Calculated properties

Q: What does SevenNet-0 (machine-learned potential) give for a neutral vacancy on the lanthanum sublattice (V_La) (next to 4 As, 4 Ge and 8 Pd) in La₂Pd₄Ge₃As (P4mm) (pure-element reservoirs, 30-atom supercell)?
A: The defect formation energy is 3.80 eV.

Task: estimate the r2SCAN+D3(BJ) result for a neutral lanthanum-on-indium antisite defect (La_In) in LaInF₆ (lanthanum indium fluoride) (Fm3̄m) (supercell of 32 atoms).
Answer: calculated widest gap near the Fermi level 6.907 eV and calculated gap between filled and empty levels 6.907 eV